Computed values

When monoclinic AlSc5N6 [P2/m] is calculated with r2SCAN meta-GGA, the directionally averaged hole effective mass (harmonic mean) is 0.373 mₑ, the modulus of rigidity (Hill average) is 161.9 GPa, the aggregate Young's modulus Y (VRH) is 389.3 GPa, the Poisson's ratio (Voigt–Reuss–Hill average) is 0.202 and the aggregate compressional wave velocity VP is 10.12 km s⁻¹.

When triclinic ordered Al0.75Ga0.25Se2 [P1] is calculated with HSE06+D3(BJ), the directionally averaged hole effective mass (harmonic mean) is 1.603 mₑ, the modulus of rigidity (Hill average) is 15.90 GPa, the aggregate Young's modulus Y (VRH) is 39.58 GPa, the highest Γ-point phonon frequency of the simulation cell is 462.1 1/cm, the energy relative to the composition-weighted average of GaSe2 and AlSe2 in their P-1 forms is 0.871 meV per atom and the Poisson's ratio (Voigt–Reuss–Hill average) is 0.245.

When monoclinic Ag2BaSiSe2Te2 [C2] is calculated with r2SCAN meta-GGA, the directionally averaged hole effective mass (harmonic mean) is 0.373 mₑ.

When triclinic ZrCs2Br3Cl3 [P1] is calculated with r2SCAN meta-GGA (remark: doubtful), the directionally averaged hole effective mass (harmonic mean) is 1.958 mₑ.

When tetragonal NbLaCa2O6 [I4/m] is calculated with HSE06 hybrid DFT (remark: doubtful), the directionally averaged hole effective mass (harmonic mean) is 1.541 mₑ.

When Ca2SeH2 [P-3m1] is calculated with WC, the directionally averaged hole effective mass (harmonic mean) is 0.456 mₑ.

When tetragonal Cs2WO4 (cesium tungstate) [I-42m] is calculated with rMGGAC (remark: doubtful), the directionally averaged hole effective mass (harmonic mean) is 9.197 mₑ.

When orthorhombic Ba2GeO4 (barium orthogermanate) [Ama2] is calculated with r²SCAN+D3(BJ)-ATM (remark: doubtful), the directionally averaged hole effective mass (harmonic mean) is 1.933 mₑ.

When rhombohedral Mg2HgBeSe4 [R3m] is calculated with MN15-L, the directionally averaged hole effective mass (harmonic mean) is 0.395 mₑ.

When monoclinic TeSe3O8 [Pm] is calculated with DFT (PBEsol), the directionally averaged hole effective mass (harmonic mean) is 1.816 mₑ.

When monoclinic HgBa2SOBr2 [Cm] is calculated with DFT (PBEsol), the directionally averaged hole effective mass (harmonic mean) is 1.840 mₑ, the modulus of rigidity (Hill average) is 11.02 GPa, the aggregate Young's modulus Y (VRH) is 28.98 GPa, the highest Γ-point phonon frequency of the simulation cell is 530.8 1/cm, the Poisson's ratio (Voigt–Reuss–Hill average) is 0.315 and the aggregate compressional wave velocity VP is 2.744 km s⁻¹.

When trigonal Al3YSc2N6 [P3m1] is calculated with DFT (PBEsol) (remark: doubtful: the gap is so narrow that the bands may be inverted), the directionally averaged hole effective mass (harmonic mean) is 0.437 mₑ.

We ran r²SCAN+D4 on monoclinic Zn2MgRb2Se4 [C2/m] (remark: doubtful) and found that its directionally averaged hole effective mass (harmonic mean) is 1.226 mₑ.

We ran DFT-LDA on triclinic La3Cs3Te2S4 [P1] (remark: doubtful) and found that its directionally averaged hole effective mass (harmonic mean) is 1.417 mₑ.

We ran r2SCAN meta-GGA on orthorhombic IrCuGeS4 [Imma] and found that its directionally averaged hole effective mass (harmonic mean) is 0.572 mₑ.

We ran BLYP on rhombohedral HfSeH2 [R3m] and found that its directionally averaged hole effective mass (harmonic mean) is 0.621 mₑ, its modulus of rigidity (Hill average) is 60.56 GPa, its aggregate Young's modulus Y (VRH) is 150.0 GPa, its c11 is 205.6 GPa and its c12 is 68.65 GPa.